Relaxed structures from a DFT study of the etch step Br2(g) → Br (on 1 C and 1 Si) + Br (on 1 Si) (Br2 breaking its Br-Br bond) on bare 4H-SiC(11-20)

They can include metastable forms and reference structures, such as a clean host or a free molecule. Learned potentials proposed many of the starting structures, and made any amorphous part.

A slab (56 C and 56 Si atoms), relaxed in r2SCAN+rVV10 with the first 48 atoms held:
112
Lattice="10.6518 0 0 0 10.0683 0 0 0 27.5" pbc="T T F"
C 5.323 3.176 6
C 10.648 3.176 6
C 0.009 8.21 6
C 5.334 8.21 6
C 3.58 0.685 6.093
C 8.906 0.686 6.093
C 1.751 5.72 6.093
C 7.077 5.72 6.093
Si 0.177 4.915 6.233
Si 5.503 4.915 6.233
Si 5.154 9.95 6.233
Si 10.48 9.95 6.233
Si 3.742 2.418 6.278
Si 9.068 2.418 6.278
Si 1.589 7.452 6.278
Si 6.915 7.453 6.278
Si 2.654 0.008 7.532
Si 7.98 0.009 7.532
C 0.896 0.635 7.545
C 6.222 0.635 7.545
Si 0.884 2.519 7.497
Si 6.21 2.519 7.497
Si 2.677 5.043 7.533
Si 8.003 5.043 7.533
C 4.435 5.669 7.545
C 9.761 5.669 7.545
Si 4.447 7.553 7.497
Si 9.773 7.553 7.497
C 2.646 3.164 7.559
C 7.971 3.164 7.559
C 2.685 8.198 7.559
C 8.011 8.198 7.559
C 3.536 0.614 9.109
C 8.862 0.615 9.109
Si 3.553 2.506 9.117
Si 8.879 2.507 9.117
C 0.009 3.133 9.095
C 5.335 3.133 9.095
Si 0.018 5.021 9.114
Si 5.344 5.021 9.114
C 1.795 5.648 9.109
C 7.121 5.649 9.109
Si 1.778 7.54 9.117
Si 7.104 7.542 9.118
C 5.322 8.167 9.095
C 10.648 8.167 9.095
Si 5.313 10.055 9.114
Si 10.639 10.055 9.114
C 0.885 0.617 10.645
C 6.212 0.617 10.645
Si 0.883 2.512 10.645
Si 6.209 2.512 10.645
C 2.659 3.143 10.645
C 7.985 3.144 10.645
Si 2.668 5.03 10.645
Si 7.994 5.031 10.645
C 4.446 5.651 10.645
C 9.771 5.651 10.645
Si 4.449 7.546 10.645
Si 9.774 7.546 10.645
C 2.672 8.178 10.645
C 7.998 8.178 10.645
Si 2.663 10.064 10.645
Si 7.989 10.065 10.645
C 3.536 0.614 12.181
C 8.862 0.615 12.181
Si 3.553 2.507 12.173
Si 8.879 2.507 12.173
C 0.009 3.133 12.195
C 5.335 3.133 12.195
Si 0.018 5.021 12.176
Si 5.344 5.022 12.176
C 1.795 5.648 12.181
C 7.121 5.649 12.181
Si 1.778 7.541 12.173
Si 7.104 7.541 12.173
C 5.323 8.167 12.195
C 10.648 8.167 12.195
Si 5.313 10.056 12.176
Si 10.639 10.056 12.176
C 0.897 0.635 13.746
C 6.223 0.636 13.745
C 2.646 3.164 13.732
C 7.972 3.165 13.732
C 4.434 5.67 13.746
C 9.76 5.669 13.746
C 2.685 8.199 13.732
C 8.011 8.199 13.732
Si 2.655 0.009 13.758
Si 7.981 0.01 13.758
Si 0.884 2.519 13.794
Si 6.21 2.519 13.794
Si 2.676 5.044 13.758
Si 8.002 5.044 13.758
Si 4.447 7.553 13.794
Si 9.773 7.553 13.794
Si 3.742 2.419 15.013
Si 9.068 2.42 15.013
Si 1.589 7.453 15.013
Si 6.915 7.454 15.013
Si 0.177 4.916 15.057
Si 5.503 4.916 15.057
Si 5.155 9.951 15.057
Si 10.48 9.95 15.057
C 3.582 0.687 15.197
C 8.907 0.687 15.197
C 1.75 5.721 15.197
C 7.076 5.721 15.197
C 5.322 3.178 15.29
C 10.648 3.177 15.29
C 0.009 8.212 15.29
C 5.335 8.212 15.29

A slab (2 Br, 56 C and 56 Si atoms), relaxed in r2SCAN+rVV10 with the first 48 atoms held:
114
Lattice="10.6518 0 0 0 10.0683 0 0 0 27.5" pbc="T T F"
C 5.323 3.176 6
C 10.648 3.176 6
C 0.009 8.21 6
C 5.334 8.21 6
C 3.58 0.685 6.093
C 8.906 0.686 6.093
C 1.751 5.72 6.093
C 7.077 5.72 6.093
Si 0.177 4.915 6.233
Si 5.503 4.915 6.233
Si 5.154 9.95 6.233
Si 10.48 9.95 6.233
Si 3.742 2.418 6.278
Si 9.068 2.418 6.278
Si 1.589 7.452 6.278
Si 6.915 7.453 6.278
Si 2.654 0.008 7.532
Si 7.98 0.009 7.532
C 0.896 0.635 7.545
C 6.222 0.635 7.545
Si 0.884 2.519 7.497
Si 6.21 2.519 7.497
Si 2.677 5.043 7.533
Si 8.003 5.043 7.533
C 4.435 5.669 7.545
C 9.761 5.669 7.545
Si 4.447 7.553 7.497
Si 9.773 7.553 7.497
C 2.646 3.164 7.559
C 7.971 3.164 7.559
C 2.685 8.198 7.559
C 8.011 8.198 7.559
C 3.536 0.614 9.109
C 8.862 0.615 9.109
Si 3.553 2.506 9.117
Si 8.879 2.507 9.117
C 0.009 3.133 9.095
C 5.335 3.133 9.095
Si 0.018 5.021 9.114
Si 5.344 5.021 9.114
C 1.795 5.648 9.109
C 7.121 5.649 9.109
Si 1.778 7.54 9.117
Si 7.104 7.542 9.118
C 5.322 8.167 9.095
C 10.648 8.167 9.095
Si 5.313 10.055 9.114
Si 10.639 10.055 9.114
C 0.888 0.617 10.647
C 6.209 0.615 10.646
Si 0.887 2.512 10.643
Si 6.204 2.509 10.645
C 2.661 3.143 10.647
C 7.984 3.145 10.644
Si 2.67 5.03 10.645
Si 7.992 5.033 10.644
C 4.445 5.651 10.643
C 9.771 5.651 10.645
Si 4.448 7.547 10.644
Si 9.774 7.547 10.646
C 2.67 8.177 10.645
C 7.997 8.178 10.648
Si 2.666 10.063 10.649
Si 7.985 10.064 10.64
C 3.529 0.612 12.187
C 8.878 0.619 12.175
Si 3.551 2.503 12.181
Si 8.886 2.513 12.162
C 0.014 3.133 12.195
C 5.331 3.132 12.19
Si 0.023 5.023 12.172
Si 5.337 5.02 12.176
C 1.797 5.647 12.183
C 7.116 5.649 12.176
Si 1.781 7.541 12.177
Si 7.093 7.54 12.174
C 5.316 8.168 12.187
C 10.649 8.166 12.198
Si 5.31 10.056 12.189
Si 10.65 10.051 12.177
C 6.22 0.625 13.73
C 2.647 3.157 13.744
C 7.963 3.169 13.719
C 4.433 5.668 13.743
C 9.757 5.67 13.737
C 2.68 8.198 13.735
C 8.008 8.195 13.739
Si 7.961 10.065 13.697
Si 2.683 0.009 13.787
C 0.889 0.634 13.77
Si 0.891 2.517 13.794
Si 6.199 2.51 13.785
Si 2.681 5.037 13.762
Si 7.995 5.051 13.75
Si 4.448 7.555 13.793
Si 9.767 7.552 13.791
Si 3.75 2.412 15.038
Si 9.058 2.46 14.988
Si 0.167 4.926 15.049
Si 6.899 7.442 15.028
Si 1.596 7.453 15.022
Si 5.509 4.919 15.056
Si 10.485 9.925 15.07
C 3.641 0.681 15.197
C 8.873 0.686 15.199
C 1.74 5.719 15.195
C 7.09 5.71 15.198
Si 5.269 9.967 15.198
C 5.33 3.184 15.275
C 10.635 3.178 15.281
C 0 8.197 15.304
C 5.321 8.187 15.268
Br 7.239 0.38 16.861
Br 5.344 0.027 18.526

A slab (2 Br, 56 C and 56 Si atoms), relaxed in r2SCAN+rVV10 with the first 48 atoms held:
114
Lattice="10.6518 0 0 0 10.0683 0 0 0 27.5" pbc="T T F"
C 5.323 3.176 6
C 10.648 3.176 6
C 0.009 8.21 6
C 5.334 8.21 6
C 3.58 0.685 6.093
C 8.906 0.686 6.093
C 1.751 5.72 6.093
C 7.077 5.72 6.093
Si 0.177 4.915 6.233
Si 5.503 4.915 6.233
Si 5.154 9.95 6.233
Si 10.48 9.95 6.233
Si 3.742 2.418 6.278
Si 9.068 2.418 6.278
Si 1.589 7.452 6.278
Si 6.915 7.453 6.278
Si 2.654 0.008 7.532
Si 7.98 0.009 7.532
C 0.896 0.635 7.545
C 6.222 0.635 7.545
Si 0.884 2.519 7.497
Si 6.21 2.519 7.497
Si 2.677 5.043 7.533
Si 8.003 5.043 7.533
C 4.435 5.669 7.545
C 9.761 5.669 7.545
Si 4.447 7.553 7.497
Si 9.773 7.553 7.497
C 2.646 3.164 7.559
C 7.971 3.164 7.559
C 2.685 8.198 7.559
C 8.011 8.198 7.559
C 3.536 0.614 9.109
C 8.862 0.615 9.109
Si 3.553 2.506 9.117
Si 8.879 2.507 9.117
C 0.009 3.133 9.095
C 5.335 3.133 9.095
Si 0.018 5.021 9.114
Si 5.344 5.021 9.114
C 1.795 5.648 9.109
C 7.121 5.649 9.109
Si 1.778 7.54 9.117
Si 7.104 7.542 9.118
C 5.322 8.167 9.095
C 10.648 8.167 9.095
Si 5.313 10.055 9.114
Si 10.639 10.055 9.114
C 0.887 0.616 10.644
C 6.213 0.617 10.647
Si 0.879 2.51 10.643
Si 6.215 2.508 10.635
C 2.657 3.143 10.642
C 7.985 3.146 10.648
Si 2.667 5.032 10.644
C 4.445 5.651 10.642
C 9.771 5.652 10.645
Si 4.454 7.547 10.644
Si 9.77 7.548 10.646
C 2.674 8.175 10.642
Si 2.663 10.06 10.642
Si 7.991 10.058 10.646
Si 7.994 5.037 10.652
C 7.994 8.173 10.656
C 3.546 0.612 12.175
C 8.859 0.61 12.182
Si 3.547 2.498 12.159
Si 8.878 2.501 12.177
C 0.005 3.135 12.194
C 5.321 3.143 12.188
Si 0.01 5.026 12.181
Si 5.354 5.037 12.167
C 1.791 5.647 12.177
C 7.124 5.65 12.193
Si 1.774 7.541 12.167
Si 7.117 7.546 12.218
C 5.332 8.164 12.187
C 10.646 8.166 12.192
Si 5.32 10.046 12.18
Si 10.637 10.052 12.174
C 0.915 0.638 13.732
Si 6.23 2.497 13.698
C 2.648 3.172 13.709
C 7.963 3.167 13.74
C 4.432 5.658 13.726
C 2.698 8.188 13.711
Si 2.66 10.063 13.739
C 6.22 0.632 13.76
Si 0.873 2.519 13.787
Si 2.669 5.053 13.752
Si 7.987 5.055 13.791
C 9.757 5.669 13.75
Si 4.465 7.563 13.78
Si 9.766 7.558 13.803
C 7.999 8.18 13.779
Si 7.99 10.053 13.77
Si 3.633 2.39 15.02
Si 9.074 2.421 15.019
Si 1.614 7.45 15.001
Si 10.51 9.947 15.046
Si 0.179 4.926 15.062
Si 5.515 5.045 15.065
Si 5.164 9.918 15.096
C 3.581 0.672 15.188
C 8.951 0.693 15.157
C 1.764 5.714 15.199
C 0.005 3.185 15.287
C 5.27 3.211 15.287
C 7.103 5.707 15.25
Si 7.032 7.527 15.302
C 0.05 8.214 15.264
C 5.33 8.182 15.259
Br 6.204 2.401 16.814
Br 7.846 8.211 17.285
